Compound & System & Method & Remark & Site-projected s spin magnetisation (PAW sphere) [electrons] & p component of the local spin magnetization in the PAW sphere [electrons] \\
\hline
amorphous In-Ga-Zn oxide (In:Ga:Zn = 5:1:6) & O atom (neighbours Zn at 2.00 Å (which has 4 O), In at 2.11 Å (5 O), In at 2.17 Å (5 O), In at 2.26 Å (4 O); 2.55 Å from the defect) at an O vacancy with one H 2.4 Å away (charge 0; as H on metal; the missing O was bonded to 2 In and 2 Zn; the metals nearest to the vacant site are In at 1.8 Å, In at 2.0 Å, In at 2.5 Å, Zn at 2.5 Å and Zn at 2.8 Å) & HSE06 on r2SCAN geometries & a learned potential made the glass; it may ionize in a larger cell; this form is never the stable one in HSE06 & 0.005 & 0.042 \\
low-density amorphous structure of InGaZnO4 at 4.75 grams per cubic centimetre & O atom (neighbours Ga at 1.84 Å (which has 4 O), In at 2.17 Å (6 O), In at 2.19 Å (3 O); 2.91 Å from the defect) at an O vacancy holding one H (charge 0; as H on metal; the missing O was bonded to 2 In and 1 Zn; nearest metals In at 2.1 Å, Zn at 2.2 Å, In at 2.4 Å, Ga at 3.1 Å and Ga at 3.8 Å) & r2SCAN & a learned potential made the glass; it may ionize in a larger cell; this form is never the stable one in HSE06 & 0.013 & 0.040 \\